Calculated properties

Q: What does DFT (r2SCAN) give for O substituting for N near the interface of Al2O3 on GaN(0001) (0.9 Å inside GaN from interface 1, Al2O3/GaN on the (0001) Ga face) (remark: one site in one model; shallow levels aren't counted)?
A: The stable charge from the valence band maximum to the conduction band minimum of GaN is 1 e.

Task: estimate the DFT (r2SCAN) result for H_i near the Si3N4/GaN(1-100) interface (2.2 Å into GaN from interface 2, bonded to 1 N in charge state +1 and to 3 Ga in charge state -1) (remark: one site in one model; shallow levels aren't counted; its rebonding leaves an atom further out short of a bond).
Answer: stable charge from the valence band maximum to the conduction band minimum of GaN 1 e